Bi_Zn in ZnO (charge +2, spin 1/2, about C3v symmetry, nucleus: Zn with 4 O at 1.93 to 2.08 Å, 2.08 Å from the atom with the most spin, mean of 3 alike) was studied in HSE06 (remark: the isotropic part lacks core polarization), where its smallest-magnitude principal value of the ⁶⁷Zn hyperfine tensor equals -3.25 MHz, its ⁶⁷Zn HFC tensor eigenvalue of intermediate magnitude equals -4.39 MHz and its largest-magnitude principal value of the ⁶⁷Zn hyperfine tensor equals -4.43 MHz.